compound & space group & system & functional & result \\
\hline
GaSSeTl & P63mc & - & BEEF-vdW & theoretical E_g (direct) 0.177 eV \\
CuGe4Se3Te2 & I4mm & under 2 GPa pressure & optB88-vdW & near-Fermi-level density of states (DOS, window half-width ≈ 0.2 eV) 0.461 states/eV per atom \\